C, P on a lattice site (P_C) in a sheet, with 5.56% phosphorus; PBE+D3; cell spin magnetic moment 1 μB; largest local spin magnetic moment μ_spin 0.191 μB